Computed values

At the PBEsol level, Hf5NbN6 in C2/m shows a bulk elastic modulus of 290 GPa. At the HSE06 level, NbNd2KO6 in C2/m (remark: 4f levels left out) shows a theoretical minimum vertical gap between the valence and conduction bands of 5.25 eV and a theoretical band-gap energy (incl. SOC) of 5.14 eV. At the a search for other structures (r²SCAN, from learned potentials' guesses) level, VTaC in P3m1 shows a ΔE from this crystal to the lowest-energy alternative found by structure search of -24 meV/atom. At the r²SCAN+rVV10 level, PdAg2F4 in I4/mmm shows a mean atomic volume of 14.6 Å³ per atom. At the r2SCAN level, Ga4La3 (001) in Immm shows a specific surface energy of 0.56 J m-2. At the r2SCAN level, Ga2Nb3 in P4/mbm shows a theoretical E_gap of 0.00 eV. According to r2SCAN, Co8Zr3Mg in R3m has a formation energy per atom of -0.19 eV atom⁻¹. According to r2SCAN, GaCa2SbO6 (012) in P2_1/c has a specific surface energy of 1.57 J m-2. According to r2SCAN, Fe6La2SrSi6 (001) in I4/mmm has a specific surface energy of 1.02 J m-2. According to HSE06, YSb3Se6 in P2_1/m has a theoretical minimum vertical gap between the valence and conduction bands of 1.07 eV and a theoretical band-gap energy (incl. SOC) of 0.95 eV. At the r²SCAN+rVV10 level, CdCu2GeTeSe3 in Cm shows a D_calc of 5.84 g/cm3, an energy relative to competing phases of 17 meV/atom and a cohesive energy per atom of 3.37 eV atom⁻¹. At the r²SCAN, at 300 K with vibrations level, inverse spinel zinc orthostannate in P4_122 shows a V(300 K) from r2SCAN with phonon contributions of 11.70 Å³ per atom. According to r²SCAN+rVV10, Bi4GeTe7 in P-3m1 has an elastic shear modulus of 20 GPa and a Young's modulus of elasticity of 50 GPa. According to r2SCAN, FeTi4 in I4/m has an elastic shear modulus of 48 GPa and a Young's modulus of elasticity of 126 GPa. According to the study of a defect (r²SCAN+rVV10, against HSE06's band edges), the Co interstitial in ordered GeTe0.5Se0.5 in Pm has a mid-gap defect formation energy in the most favourable chemical-potential limit of 2.01 eV and an interstitial formation energy at mid-gap (elemental reference) of 1.38 eV. According to r2SCAN, a neutral Ir vacancy in IrMnNb in Imma has a ΔM_tot per vacancy of 0.00 Bohr magnetons.